Computed values

chromium sulfide bromide (CrSBr), isolated sheet, uniaxial strain ε$_{yy}$ = -1.2%, y in-plane and ⊥ shortest lattice vector
functional: r²SCAN
VBM depth below vacuum: 6.54 eV

CuAlAsCl [R3m], +1.2% biaxial strain in the (0001) plane
functional: PBEsol
effective mass of electrons: 0.19 m₀

Zn$_{4}$HfSiO$_{8}$ [I-4]
functional: mBJ
effective mass of electrons: 0.44 m₀

Cu$_{3}$In$_{2}$AlO$_{6}$ [C2/m], +3% (010) biaxial strain
functional: PBEsol
remark: doubtful
harmonic average of the effective mass of holes over crystal directions: 1.305 m₀
strain-induced change in total energy: 21.40 meV per atom